Calculated properties

Q: What does DFT (r2SCAN) give for MgRe2Al in P4mm?
A: The magnetic moment is 0.00 Bohr magnetons per atom.

Task: estimate the DFT (r2SCAN) result for Al2Ni2PtSi in P-3m1.
Answer: bulk modulus B_0 179 GPa

Task: estimate the an optimally tuned hybrid with spin-orbit coupling result for CuGa2O2(PO4) in C2/c.
Answer: calculated band gap 5.15 eV

Task: estimate the DFT (r2SCAN) result for ZrTa2C3 in P63/mmc.
Answer: G 204 GPa and E 497 GPa

Task: estimate the DFT (r2SCAN) result for Ti2Mo7CuGe5C6 in P31m.
Answer: magnetic moment 0.00 Bohr magnetons per atom

Task: estimate the the study of doping limits (r²SCAN, against HSE06's band edges) result for Li2SiTeS2 in Cmc21.
Answer: p-type Fermi level limit above E_v 0.81 eV, n-type doping limit below the conduction band minimum 0.71 eV and lower of the n-type and p-type doping limits 0.71 eV

Q: What does DFT (r2SCAN) give for PbVW12 in I4/mmm?
A: The ρ_calc is 17.54 g/cm3, the formation energy with respect to competing phases is 100 meV/atom, the cohesive energy is 7.30 eV/atom and the D(E_F) is 0.42 per eV per atom.

Task: estimate the a learned potential, on a structure that the potential relaxed and DFT didn't result for CaGe3Lu in Pmmn.
Answer: V_MLIP (MLIP-relaxed geometry, not DFT-relaxed) 21.37 Å³ per atom, MLIP formation energy (MLIP-relaxed structure, no DFT relaxation) -0.596 eV/atom and ΔE_MLIP vs. competing phases (MLIP-relaxed, not DFT-relaxed) 55 meV/atom